Within rSCAN, Zn2HgBiI3 (space group No. 6) (remark: doubtful: it includes the strain energy of another functional's geometry) is found to have an enthalpy of mixing ΔH_mix from the Pm end members Hg3BiI3 and Zn3BiI3 of -5.467 meV/atom.